| Compound | Symmetry | System | Method | Remark | E_vac − E_F [eV] |
|---|---|---|---|---|---|
| NbRu3Ni2Al4 | Amm2 | (010) surface, 4.2 Å film | r2SCAN-L | - | 4.70 |
| Ge6 Ir4 La1 | #121 | (0 0 1) surface, 13.4 Å thick film | PBEsol | - | 4.88 |
| Mo5 Ta2 | #166 | (10-11) surface, 3.8 Å thick film | HSE12s | - | 4.12 |
| Hf1 Si2 Ta2 Zr1 | - | thin (100)-oriented layer, ~8 Å thick, outermost Ta replaced by Mo | vdW-DF-cx | doubtful | 3.85 |